First-principles data

With vdW-DF3-opt2, we obtain for yttrium iron nickel telluride (Y₁₀FeNiTe₈) in P4/m a density of states within about 0.4 eV of the Fermi level of 0.691 states/eV per atom.
With DFT (LDA), we obtain for Bi substituting for S in CuCNS in P63mc (1 in 8) (remark: doubtful) a net spin moment of the cell of 0.171 μB and a largest spin moment on one atom of 0.076 μB.